| Crystal | Symmetry | Method | Net magnetic moment [μB per atom] |
|---|---|---|---|
| Ir$_4$Fe$_2$MgSc | P4/mmm, no. 123 | DFT (r2SCAN) | 1.1 |